crystal, symmetry, method, result
HgTeO3, P-1, r2SCAN, electron DOS effective mass 1.6 m_e; CB effective density of states at 300 K 5.3e+19 per cm³; ΔE to next CB 0.26 eV; valence-band hole effective mass 1.9 m_e; hole DOS mass m_dh 3.2 m_e; N_v at 300 K 1.4e+20 per cm³
CaNbF7 (calcium niobium fluoride), #11, r2SCAN, electron DOS effective mass 17 m_e; CB effective density of states at 300 K 1.7e+21 per cm³; ΔE to next CB 0.00 eV; valence-band hole effective mass 4.9 m_e; hole DOS mass m_dh 5.6 m_e; N_v at 300 K 3.4e+20 per cm³
CaAgMgF6 (calcium silver magnesium fluoride), #102, r2SCAN, electron DOS effective mass 24 m_e; CB effective density of states at 300 K 2.9e+21 per cm³; separation between the lowest conduction band and the next one of the same spin 0.00 eV; hole DOS mass m_dh 35 m_e; N_v at 300 K 5.3e+21 per cm³; energy separation to the next valence band of the same spin 0.00 eV
RbKSnSe3 (rubidium potassium tin selenide), #2, r2SCAN+rVV10, electron DOS effective mass 0.44 m_e; CB effective density of states at 300 K 7.4e+18 per cm³; ΔE to next CB 0.31 eV; valence-band hole effective mass 1.7 m_e; hole DOS mass m_dh 4.3 m_e; N_v at 300 K 2.2e+20 per cm³
RbKMnO4, Pnma, r2SCAN+U, electron DOS effective mass 2.4 m_e; CB effective density of states at 300 K 9.5e+19 per cm³; separation between the lowest conduction band and the next one of the same spin 0.00 eV; exchange splitting between the conduction band minima of the two spin channels 0.91 eV; valence-band hole effective mass 6.1 m_e; hole DOS mass m_dh 4.3 m_e
NiNpMoO6 (nickel neptunium molybdenum oxide), #163, r2SCAN+U, electron DOS effective mass 3.8 m_e; CB effective density of states at 300 K 1.8e+20 per cm³; separation between the lowest conduction band and the next one of the same spin 0.22 eV; exchange splitting between the conduction band minima of the two spin channels 0.57 eV; valence-band hole effective mass 2.2 m_e; hole DOS mass m_dh 3.3 m_e
NaCoFeF6 (sodium cobalt iron fluoride), #163, r2SCAN+U, electron DOS effective mass 26 m_e; CB effective density of states at 300 K 3.2e+21 per cm³; separation between the lowest conduction band and the next one of the same spin 0.01 eV; hole DOS mass m_dh 37 m_e; N_v at 300 K 5.7e+21 per cm³; energy separation to the next valence band of the same spin 0.00 eV
Pb4GaSb3O13, #160, r2SCAN, electron DOS effective mass 0.29 m_e; CB effective density of states at 300 K 3.8e+18 per cm³; ΔE to next CB 1.22 eV; valence-band hole effective mass 3.5 m_e; hole DOS mass m_dh 10 m_e; N_v at 300 K 8.5e+20 per cm³
LiCe2CuO2Te2, #115, r2SCAN, electron DOS effective mass 4.4 m_e; CB effective density of states at 300 K 2.3e+20 per cm³; separation between the lowest conduction band and the next one of the same spin 0.09 eV; hole DOS mass m_dh 31 m_e; N_v at 300 K 4.3e+21 per cm³; energy separation to the next valence band of the same spin 0.00 eV
SrAlSb2 (strontium aluminum antimonide), #15, r2SCAN+rVV10, electron DOS effective mass 1.2 m_e; CB effective density of states at 300 K 3.2e+19 per cm³; ΔE to next CB 0.40 eV; valence-band hole effective mass 0.61 m_e; hole DOS mass m_dh 2.3 m_e; N_v at 300 K 8.6e+19 per cm³
BaMg2(PO4)2, #148, r2SCAN, electron DOS effective mass 0.44 m_e; CB effective density of states at 300 K 7.4e+18 per cm³; ΔE to next CB 1.37 eV; valence-band hole effective mass 3.7 m_e; hole DOS mass m_dh 6.4 m_e; N_v at 300 K 4e+20 per cm³
Sr4NiRe2O12, R-3m, r2SCAN+U, electron DOS effective mass 5.8 m_e; CB effective density of states at 300 K 3.5e+20 per cm³; separation between the lowest conduction band and the next one of the same spin 0.01 eV; exchange splitting between the conduction band minima of the two spin channels 0.03 eV; valence-band hole effective mass 3.0 m_e; hole DOS mass m_dh 10 m_e
C8H14N6S2Zn, #2, r2SCAN+rVV10, electron DOS effective mass 6.1 m_e; CB effective density of states at 300 K 3.8e+20 per cm³; ΔE to next CB 0.00 eV; valence-band hole effective mass 3.8 m_e; hole DOS mass m_dh 5.0 m_e; N_v at 300 K 2.8e+20 per cm³
PdGeTe3, #12, r2SCAN+rVV10, electron DOS effective mass 0.49 m_e; CB effective density of states at 300 K 8.7e+18 per cm³; ΔE to next CB 0.97 eV; valence-band hole effective mass 0.85 m_e; hole DOS mass m_dh 1.3 m_e; N_v at 300 K 3.9e+19 per cm³
Ba2VO2F5, #2, r2SCAN, electron DOS effective mass 23 m_e; CB effective density of states at 300 K 2.9e+21 per cm³; ΔE to next CB 0.00 eV; valence-band hole effective mass 31 m_e; hole DOS mass m_dh 19 m_e; N_v at 300 K 2e+21 per cm³
potassium azidotetrazolate, #14, r2SCAN, electron DOS effective mass 7.3 m_e; CB effective density of states at 300 K 4.9e+20 per cm³; ΔE to next CB 0.00 eV; hole DOS mass m_dh 29 m_e; N_v at 300 K 4e+21 per cm³; valence-band separation E_v1 − E_v2 0.00 eV
SrCd(OH)2Cl2, #156, r2SCAN+rVV10, electron DOS effective mass 0.47 m_e; CB effective density of states at 300 K 8e+18 per cm³; ΔE to next CB 2.59 eV; valence-band hole effective mass 4.1 m_e; hole DOS mass m_dh 13 m_e; N_v at 300 K 1.2e+21 per cm³
SrTi4N6, Cmcm, r2SCAN, electron DOS effective mass 2.6 m_e; CB effective density of states at 300 K 1e+20 per cm³; ΔE to next CB 0.00 eV; valence-band hole effective mass 1.3 m_e; hole DOS mass m_dh 3.1 m_e; N_v at 300 K 1.4e+20 per cm³
UMoO4 (uranium molybdenum oxide), #65, r2SCAN+U, electron DOS effective mass 3.6 m_e; CB effective density of states at 300 K 1.7e+20 per cm³; separation between the lowest conduction band and the next one of the same spin 0.57 eV; exchange splitting between the conduction band minima of the two spin channels 0.69 eV; valence-band hole effective mass 1.7 m_e; hole DOS mass m_dh 1.2 m_e
LiVMoF6 (lithium vanadium molybdenum fluoride), #163, r2SCAN+U, electron DOS effective mass 10 m_e; CB effective density of states at 300 K 8.2e+20 per cm³; separation between the lowest conduction band and the next one of the same spin 0.00 eV; exchange splitting between the conduction band minima of the two spin channels 0.07 eV; valence-band hole effective mass 21 m_e; hole DOS mass m_dh 9.5 m_e
Rb2Ag2F7 (rubidium silver fluoride), #2, r2SCAN, electron DOS effective mass 11 m_e; CB effective density of states at 300 K 9.7e+20 per cm³; separation between the lowest conduction band and the next one of the same spin 0.08 eV; hole DOS mass m_dh 17 m_e; N_v at 300 K 1.8e+21 per cm³; energy separation to the next valence band of the same spin 1.16 eV
C24H20AlCl4P, I-4, r2SCAN+rVV10, electron DOS effective mass 8.5 m_e; CB effective density of states at 300 K 6.2e+20 per cm³; ΔE to next CB 0.31 eV; valence-band hole effective mass 8.3 m_e; hole DOS mass m_dh 9.8 m_e; N_v at 300 K 7.7e+20 per cm³
Tl2LaYS4 (thallium lanthanum yttrium sulfide), #10, r2SCAN+rVV10, electron DOS effective mass 1.8 m_e; CB effective density of states at 300 K 6e+19 per cm³; ΔE to next CB 0.00 eV; valence-band hole effective mass 0.41 m_e; hole DOS mass m_dh 0.44 m_e; N_v at 300 K 7.2e+18 per cm³
Rb6CaBr8 (rubidium calcium bromide), #148, r2SCAN+rVV10, electron DOS effective mass 0.40 m_e; CB effective density of states at 300 K 6.2e+18 per cm³; ΔE to next CB 1.13 eV; valence-band hole effective mass 15 m_e; hole DOS mass m_dh 21 m_e; N_v at 300 K 2.4e+21 per cm³
CsOsHBr6, #2, r2SCAN+rVV10, electron DOS effective mass 6.6 m_e; CB effective density of states at 300 K 4.3e+20 per cm³; separation between the lowest conduction band and the next one of the same spin 0.12 eV; valence-band hole effective mass 7.2 m_e; hole DOS mass m_dh 8.3 m_e; N_v at 300 K 6e+20 per cm³
Li3LaI6, C2, r2SCAN+rVV10, electron DOS effective mass 34 m_e; CB effective density of states at 300 K 5e+21 per cm³; ΔE to next CB 0.01 eV; valence-band hole effective mass 1.7 m_e; hole DOS mass m_dh 2.6 m_e; N_v at 300 K 1.1e+20 per cm³
ZnAl2Cl8 (zinc aluminum chloride), #12, r2SCAN+rVV10, electron DOS effective mass 0.88 m_e; CB effective density of states at 300 K 2.1e+19 per cm³; ΔE to next CB 1.34 eV; valence-band hole effective mass 4.3 m_e; hole DOS mass m_dh 7.1 m_e; N_v at 300 K 4.7e+20 per cm³
RbMnMo2O8 (rubidium manganese molybdenum oxide), #12, r2SCAN+U, electron DOS effective mass 18 m_e; CB effective density of states at 300 K 2e+21 per cm³; separation between the lowest conduction band and the next one of the same spin 1.35 eV; valence-band hole effective mass 10 m_e; hole DOS mass m_dh 12 m_e; N_v at 300 K 1e+21 per cm³
Ca3Cu2Zn2P4, P-3m1, r2SCAN, electron DOS effective mass 1.5 m_e; CB effective density of states at 300 K 4.8e+19 per cm³; ΔE to next CB 0.14 eV; valence-band hole effective mass 0.28 m_e; hole DOS mass m_dh 0.67 m_e; N_v at 300 K 1.4e+19 per cm³
Ni2Ti3V(PO4)6, #1, r2SCAN+U, electron DOS effective mass 10 m_e; CB effective density of states at 300 K 8.2e+20 per cm³; separation between the lowest conduction band and the next one of the same spin 0.06 eV; exchange splitting between the conduction band minima of the two spin channels 0.02 eV; hole DOS mass m_dh 13 m_e; N_v at 300 K 1.1e+21 per cm³
chromous fluoride, #14, r2SCAN+U, electron DOS effective mass 3.3 m_e; CB effective density of states at 300 K 1.5e+20 per cm³; separation between the lowest conduction band and the next one of the same spin 0.55 eV; exchange splitting between the conduction band minima of the two spin channels 0.65 eV; valence-band hole effective mass 6.4 m_e; hole DOS mass m_dh 8.0 m_e
K4HfSe4 (potassium hafnium selenide), #137, r2SCAN+rVV10, electron DOS effective mass 0.61 m_e; CB effective density of states at 300 K 1.2e+19 per cm³; ΔE to next CB 0.28 eV; valence-band hole effective mass 3.2 m_e; hole DOS mass m_dh 2.9 m_e; N_v at 300 K 1.2e+20 per cm³